Simulation summary

Task: estimate the DFT (r2SCAN) result for the (Ti_{Hf}–Sr_{Hf}) defect complex in monoclinic HfO2 (remark: the host may rearrange around Sr_Hf–Ti_Hf(+1); a lower state of Sr_Hf–Ti_Hf(+1) may be missing; the host may rearrange around Sr_Hf–Ti_Hf(0)).
Answer: (1+/0) thermodynamic transition level above the valence band edge -0.08 eV

Q: What does DD-RSH-CAM give for a V_{O} center in perovskite ScYO3 (on the 8d position, fractional coordinates 0.19, 0.57, 0.69) (remark: further charges may be stable)?
A: The (1−/2−) thermodynamic transition level above the valence band edge is 6.78 eV and the (1−/2−) thermodynamic transition level below the conduction band edge is 0.95 eV.

Task: estimate the r2SCAN+rVV10 with HSE06 band edges result for a Rb_{Pd} center in orthorhombic rubidium palladium selenide Rb2Pd3Se4 [Fddd] (position 8a, x/a = 0.12, y/b = 0.12, z/c = 0.12).
Answer: (0/1−) thermodynamic transition level above the valence band edge 0.67 eV and (0/1−) thermodynamic transition level below the conduction band edge 0.96 eV

Q: What does r2SCAN+rVV10 with HSE06 band edges give for an O_{Cl} center in tetragonal thorium chloride ThCl4 [I41/amd]?
A: The (1+/1−) thermodynamic transition level above the valence band edge is 0.97 eV and the (1+/1−) thermodynamic transition level below the conduction band edge is 4.34 eV.

Q: What does hybrid DFT (HSE06) give for a V_{As} center in monoclinic RuAsSe [P21] (position 2a, x/a = 0.35, y/b = 0.63, z/c = 0.38)?
A: The (0/1−) thermodynamic transition level above the valence band edge is 0.95 eV and the (0/1−) thermodynamic transition level below the conduction band edge is 0.74 eV.

Q: What does r2SCAN+rVV10 with HSE06 band edges give for a v_{O} center in monoclinic V2O9Se2 [P21/c] (4e Wyckoff site, (x, y, z) = (0.06, 0.54, 0.84)) (remark: further charges may be stable)?
A: The (2+/0) thermodynamic transition level above the valence band edge is 2.09 eV and the (2+/0) thermodynamic transition level below the conduction band edge is 1.22 eV.

Q: What does r2SCAN+rVV10 with HSE06 band edges give for an O_{Sb} center in rhombohedral InCdSbTe [R3m]?
A: The (1+/0) thermodynamic transition level above the valence band edge is 0.75 eV, the (1+/0) thermodynamic transition level below the conduction band edge is 0.06 eV, the (0/1−) thermodynamic transition level above the valence band edge is 0.79 eV and the (0/1−) thermodynamic transition level below the conduction band edge is 0.03 eV.

Task: estimate the DD-RSH-CAM result for a Si_{i} center in tetragonal Ag4SiO4 [P42/n].
Answer: (4+/3+) thermodynamic transition level above the valence band edge 0.89 eV, (4+/3+) thermodynamic transition level below the conduction band edge 1.62 eV, (3+/2+) thermodynamic transition level above the valence band edge 1.32 eV and (3+/2+) thermodynamic transition level below the conduction band edge 1.20 eV

Task: estimate the DD-RSH-CAM result for Na vacancy in Na2BeSiO4 [P21/c] (site 4e at 0.26 0.68 0.14) (remark: further charges may be stable).
Answer: (0/1−) thermodynamic transition level above the valence band edge 2.76 eV and (0/1−) thermodynamic transition level below the conduction band edge 6.52 eV

Task: estimate the hybrid DFT (HSE06) result for the (B_{C}–B_{C}) defect complex in beta-SiC (remark: at or just beyond a band edge in HSE06).
Answer: (4+/1+) thermodynamic transition level above the valence band edge -0.01 eV and (4+/1+) thermodynamic transition level below the conduction band edge 2.24 eV

Task: estimate the r2SCAN with HSE06 band edges result for interstitial H in NaLi3SiO4 [I41/a].
Answer: (1+/1−) thermodynamic transition level above the valence band edge 4.35 eV and (1+/1−) thermodynamic transition level below the conduction band edge 2.12 eV

Task: estimate the r2SCAN+rVV10 with HSE06 band edges result for a V_{In} center in orthorhombic indium gallium aluminum antimonide InGaAlSb3 [Imm2] (remark: further charges may be stable).
Answer: (1+/1−) thermodynamic transition level above the valence band edge 0.18 eV, (1+/1−) thermodynamic transition level below the conduction band edge 0.77 eV, (1−/2−) thermodynamic transition level above the valence band edge 0.33 eV, (1−/2−) thermodynamic transition level below the conduction band edge 0.62 eV, (2−/3−) thermodynamic transition level above the valence band edge 0.58 eV and (2−/3−) thermodynamic transition level below the conduction band edge 0.37 eV